Computed values

the copper molybdenum selenide Cu2MoSe4 in No. 39 was studied in PET-OMat-S (machine-learned potential) (remark: doubtful: it includes the strain energy of another functional's geometry), where its energy of formation equals -0.1 eV/atom.
Within HISS, Nb3Mo13 in Amm2 (at 5 GPa) is found to have a calculated band gap of 0.0 eV.
Within PBEsol+DMFT, MgLa2CoAu in P4/mmm is found to have a calculated band gap of 0.0 eV.
TiMo2Si3Ge3 in No. 5 (ε_[010] = +2.4%, uniaxial) was studied in MS2, where its density of states within about 0.2 eV of the Fermi level equals 0.352 states/eV per atom.
intermetallic SrMnZn3 in No. 221 was studied in SevenNet-l3i5 (machine-learned potential) (remark: not the ground state), where its energy of formation equals 0.1 eV/atom.
the zirconium vanadium carbide Zr2V2C3 in No. 160 was studied in r²SCAN, where its density equals 6.189 g/cm³, its mean distance to the nearest neighbour equals 2.135 Å, its lattice constant a equals 3.150 Å, its lattice constant c equals 30.00 Å and its mean distance from the Zr site to its first shell of neighbours equals 2.308 Å.
Within PET-OMAD-S (machine-learned potential), Sn5SiGe6 in No. 156 is found to have a bulk modulus of 52 GPa.
Within Hartree-Fock, the strontium zinc bismuth fluoride SrZnBiF in No. 129 ((001) in-plane biaxial strain of +1.5%) is found to have a volume of 26 Å³/atom.